Calculated properties

indium gallium oxide (amorphous, 1 In per 5 Ga), Ga atom (bonded to 5 O; 2.55 Å from the defect) at interstitial H (charge -1; as a hydroxyl; nearest metals Ga at 2.6 Å, Ga at 2.6 Å, Ga at 2.7 Å, Ga at 2.8 Å and Ga at 2.8 Å) | LAK on r2SCAN geometries (remark: such values missed their lab check; a learned potential made the glass; metals trap two of the electrons, and in HSE06 such forms are almost never as stable as charge +1; includes a lasting rearrangement of the glass) | ⁷¹Ga quadrupolar coupling constant C_Q 11.4 MHz
amorphous InGaZnO<sub>4</sub> cooled from the melt at 270 K/ps, Ga atom (bonded to 5 O at 1.84 to 2.15 Å) (the lower in coupling of 2 such), quenched, defect-free, sample ID 3 | LAK on r2SCAN geometries (remark: such values missed their lab check; a learned potential made the glass) | ⁷¹Ga quadrupolar coupling constant C_Q -16.5 MHz
amorphous Ga<sub>2</sub>O<sub>3</sub>, Ga atom (bonded to 4 O; 3.73 Å from the defect) at an O vacancy (charge 0; the missing O was bonded to 3 Ga; nearest metals Ga at 1.3 Å, Ga at 1.7 Å, Ga at 3.0 Å, Ga at 3.2 Å and Ga at 3.3 Å) | HSE06 on r2SCAN geometries (remark: such values missed their lab check; a learned potential made the glass; includes a lasting rearrangement of the glass) | ⁷¹Ga quadrupolar coupling constant C_Q -13.7 MHz
indium gallium oxide (amorphous, 1 In per 1 Ga), Ga atom (bonded to 4 O; 3.00 Å from the defect) at an O vacancy holding two H (charge 0; as two H on metals; the missing O was bonded to 1 In and 2 Ga; nearest metals Ga at 1.8 Å, In at 2.1 Å, Ga at 2.9 Å, Ga at 3.0 Å and Ga at 3.3 Å) | r2SCAN (remark: such values missed their lab check; a learned potential made the glass; includes a lasting rearrangement of the glass; the sign means little, as η is near 1) | ⁷¹Ga quadrupolar coupling constant C_Q 10.1 MHz | asymmetry η<sub>Q</sub> of the quadrupole coupling tensor 0.93
amorphous In-Ga-Zn oxide (In:Ga:Zn = 2:2:1), Ga atom (bonded to 5 O at 1.90 to 2.02 Å), defect-free, quenched sample 3 | r2SCAN (remark: such values missed their lab check; a learned potential made the glass) | ⁷¹Ga quadrupolar coupling constant C_Q 9.8 MHz | asymmetry η<sub>Q</sub> of the quadrupole coupling tensor 0.76
amorphous multicomponent oxide with In, Ga and Zn cations in a mole ratio of 1:3:2, Ga atom (bonded to 4 O; 3.09 Å from the defect) at an O vacancy holding one H (charge -1; as H on metal; the missing O was bonded to 1 In, 1 Ga and 1 Zn; nearest metals Zn at 1.5 Å, Ga at 1.6 Å, In at 2.4 Å, Ga at 3.1 Å and Zn at 3.3 Å) | LAK on r2SCAN geometries (remark: such values missed their lab check; a learned potential made the glass; the structure isn't a minimum in HSE06; metals trap two of the electrons, and in HSE06 such forms are almost never as stable as charge +1) | ⁷¹Ga quadrupolar coupling constant C_Q 16.1 MHz
amorphous multicomponent oxide with In, Ga and Zn cations in a mole ratio of 1:4:1, Ga atom (bonded to 5 O; 3.03 Å from the defect) at interstitial H (charge +1; as a hydroxyl; nearest metals In at 2.4 Å, Ga at 2.5 Å, Ga at 2.6 Å, Ga at 2.8 Å and Ga at 3.0 Å) | LAK on r2SCAN geometries (remark: such values missed their lab check; a learned potential made the glass) | ⁷¹Ga quadrupolar coupling constant C_Q -10.5 MHz
amorphous multicomponent oxide with In, Ga and Zn cations in a mole ratio of 5:1:3, Ga atom (with a share of the trapped electrons; neighbours O at 1.84, 1.91 and 1.92 Å; nearest metal In at 2.84 Å; 1.83 Å from the defect) at an O vacancy (charge 0; the missing O was bonded to 2 In, 1 Ga and 1 Zn; nearest metals Ga at 1.8 Å, In at 2.1 Å, In at 2.1 Å, Zn at 2.5 Å and Ga at 3.5 Å) | r2SCAN (remark: such values missed their lab check; a learned potential made the glass) | ⁷¹Ga quadrupolar coupling constant C_Q -18.2 MHz | asymmetry η<sub>Q</sub> of the quadrupole coupling tensor 0.59
amorphous multicomponent oxide with In, Ga and Zn cations in a mole ratio of 3:1:1, Ga atom (bonded to 5 O at 1.84 to 2.20 Å), quenched, defect-free, sample ID 2 | HSE06 on r2SCAN geometries (remark: such values missed their lab check; a learned potential made the glass) | ⁷¹Ga quadrupolar coupling constant C_Q 13.7 MHz
amorphous In-Ga-Zn oxide (In:Ga:Zn = 3:1:2), Ga atom (bonded to 4 O; 3.40 Å from the defect) at interstitial H (charge -1; as H on metal; nearest metals Zn at 1.6 Å, Zn at 1.7 Å, Ga at 3.1 Å, In at 3.3 Å and In at 3.3 Å) | HSE06 on r2SCAN geometries (remark: such values missed their lab check; a learned potential made the glass; usually not the lowest form at this charge) | ⁷¹Ga quadrupolar coupling constant C_Q 11.2 MHz
indium gallium oxide (amorphous, 1 In per 2 Ga), Ga atom (bonded to 4 O; 3.32 Å from the defect) at interstitial H (charge +1; as a hydroxyl; nearest metals Ga at 2.4 Å, Ga at 2.4 Å, Ga at 2.7 Å, Ga at 2.8 Å and Ga at 3.0 Å) | HSE06 on r2SCAN geometries (remark: such values missed their lab check; a learned potential made the glass; includes a lasting rearrangement of the glass) | ⁷¹Ga quadrupolar coupling constant C_Q -17.9 MHz
amorphous multicomponent oxide with In, Ga and Zn cations in a mole ratio of 1:2:1, Ga atom (bonded to 4 O at 1.80 to 1.88 Å), quenched, defect-free, sample ID 4 | HSE06 on r2SCAN geometries (remark: such values missed their lab check; a learned potential made the glass) | ⁷¹Ga quadrupolar coupling constant C_Q -23.0 MHz
amorphous In-Ga-Zn oxide (In:Ga:Zn = 1:1:2), Ga atom (bonded to 4 O at 1.81 to 1.90 Å), defect-free, quenched sample 6 | HSE06 on r2SCAN geometries (remark: such values missed their lab check; a learned potential made the glass) | ⁷¹Ga quadrupolar coupling constant C_Q -13.4 MHz
amorphous multicomponent oxide with In, Ga and Zn cations in a mole ratio of 2:3:1, Ga atom (bonded to 5 O at 1.84 to 2.18 Å), quenched, defect-free, sample ID 1 | LAK on r2SCAN geometries (remark: such values missed their lab check; a learned potential made the glass) | ⁷¹Ga quadrupolar coupling constant C_Q -17.1 MHz
gallium zinc oxide (amorphous, 5 Ga per 1 Zn), Ga atom (bonded to 4 O; 3.76 Å from the defect) at an O vacancy holding one H (charge -1; as H on metal; the missing O was bonded to 3 Ga; nearest metals Ga at 1.6 Å, Ga at 1.8 Å, Ga at 2.1 Å, Ga at 3.4 Å and Ga at 3.4 Å) | LAK on r2SCAN geometries (remark: such values missed their lab check; a learned potential made the glass; metals trap two of the electrons, and in HSE06 such forms are almost never as stable as charge +1) | ⁷¹Ga quadrupolar coupling constant C_Q 21.4 MHz
amorphous multicomponent oxide with In, Ga and Zn cations in a mole ratio of 4:2:3, Ga atom (bonded to 4 O; 3.96 Å from the defect) at interstitial H (charge -1; as a hydroxyl; nearest metals Zn at 2.3 Å, Zn at 2.3 Å, Zn at 2.5 Å, In at 2.7 Å and In at 3.1 Å) | r2SCAN (remark: such values missed their lab check; a learned potential made the glass; it may ionize in a larger cell; metals trap two of the electrons, and in HSE06 such forms are almost never as stable as charge +1) | ⁷¹Ga quadrupolar coupling constant C_Q 21.0 MHz | asymmetry η<sub>Q</sub> of the quadrupole coupling tensor 0.63